First-principles data

Compound, Symmetry, Case, Theory, Remark, Result
HfPd4Sn3, R-3m, -, r²SCAN, -, heat of formation -0.49 eV atom⁻¹
ZrHfSi2C4, P3m1, -, ωB97X, -, threshold energy for strong absorption (10 per micrometer) 5.816 eV; 589 nm reflectivity 19.31 %; refractive index n (λ = 589 nm) 2.568; extinction coefficient κ (λ = 589 nm) 0.000; refractive index n (λ = 193 nm) 3.227; extinction coefficient κ (λ = 193 nm) 1.470
Rh2TaB4, Immm, -, r²SCAN, -, volume 9.5 Å3/atom
AlHfTi2N4, P2/m, -, optPBE-vdW, doubtful: it includes the strain energy of another functional's geometry, heat of formation -1.63 eV atom⁻¹
Sr2Au6Ge, Fm-3m, -, r²SCAN, -, crystallographic density D_x 11.75 g cm⁻³; average nearest-neighbor distance 2.749 Å; unit-cell parameter a 9.315 Å; average Ge-site bond length (6 nearest neighbors) 2.590 Å
Mn6CN2, P-31m, -, r²SCAN, doubtful, bulk modulus B 177 GPa
Al7P2As3Sb2, R3m, -, r²SCAN, -, unit-cell parameter a 4.070 Å; unit-cell parameter c 70.06 Å; crystallographic density D_x 3.564 g cm⁻³; average nearest-neighbor distance 2.459 Å
Cu4ZrCd, F-43m, -, HSE, -, computed E_g 0.00 eV
La12PdAuIn4, P-62m, -, BEEF-vdW, -, average DOS within approximately ±0.4 eV of the Fermi level 1.437 states/eV per atom
CuPdLa2Sb2O2, P-4m2, -, MS-PBEl, -, average DOS within approximately ±0.2 eV of the Fermi level 0.444 states/eV per atom
InCoTiHf, P4mm, -1% strain applied along the [110] axis, GGA-PBEsol, -, average DOS within approximately ±0.2 eV of the Fermi level 1.166 states/eV per atom; average Fermi velocity 2.028 10⁵ m/s; spin polarization around the Fermi energy 3.95 %; largest atomic spin magnetic moment 0.656 Bohr magnetons; E(ε) − E(0) 0.598 meV per atom; axial stress under uniaxial loading (tensile positive) -0.498 GPa
AlZnCuSe3, Cm, -, SG4, doubtful, hole effective mass (harmonic mean over directions) 0.268 m0